When a neutral Sc vacancy (site 2 of 2) in In₂N₅Sc₂Y (space group Cm) (30-atom cell) is calculated with GGA-PBEsol (remark: doubtful: the moment doesn't fit the electron count, so bands are partly filled on this k-mesh), the net spin moment of the cell is 1.596 μB and the largest spin moment on one atom is 0.198 μB.
When P₂Se₃Y₄ (space group P6̄m2) is calculated with r²SCAN, the highest zone-centre vibration of the computed cell is 254.8 cm⁻¹.
We ran GGA-PBE on the (010) face of sinoite (disilicon dinitride oxide) (11.1 Å film) and found that its calculated band gap is 3.1 eV.
We ran LDA on the (010) face of C₂GeSi₅ (space group Cm) (14.2 Å film) and found that its calculated band gap is 0.0 eV.
When an ultrathin sheet of yellow thallium iodide (1 layer) is calculated with HSE06@PBE, the ionization energy is 5.6 eV. As measured, TlI (Cmcm) has an ionisation energy of 5.6 eV (photoelectric emission).
We ran r²SCAN on body-centered cubic niobium and found that its bulk modulus is 175 GPa. Experimentally, it has a bulk modulus of 170.2 GPa (300 K).
We ran HSE06 on Sb replacing S in potassium bismuth sulfide (KBiS₂) (space group R3̄m) (1 in 14) (remark: doubtful) and found that its net spin moment of the cell is 1 μB.
When the (110) face of Si₄TaTi (space group F222) (8.3 Å film) is calculated with RPBE (remark: doubtful: it includes the strain energy of another functional's geometry), the surface energy is 2.2 J/m2.